α-cristobalite SiO2(101) with 4.9 single silanols per nm², reaction O-SiH2Me* + O3 → O-SiH2(OOOMe)* (oxidant's insertion; following O-H* + SiH3Me → O-SiH2Me* + H2; the grafted Si is bonded to one O of the surface), 1.63 nm² cell by transition-state theory on r2SCAN+rVV10 (remark: not checked against measurements; a lower path may exist; one determinant describes ozone poorly) → log10 of the gas-surface reaction rate in s⁻¹ per free site at a reactant gas pressure of 1 Torr and 100 °C -4.3, log10 of the gas-surface reaction rate in s⁻¹ per free site at a reactant gas pressure of 1 Torr and 200 °C -3.0, log10 of the gas-surface reaction rate in s⁻¹ per free site at a reactant gas pressure of 1 Torr and 300 °C -2.2, log10 of the gas-surface reaction rate in s⁻¹ per free site at a reactant gas pressure of 1 Torr and 400 °C -1.6, common logarithm of the rate constant in s⁻¹ for the adsorbed reactant to cross the barrier at 100 °C 2.1, common logarithm of the rate constant in s⁻¹ for the adsorbed reactant to cross the barrier at 200 °C 4.0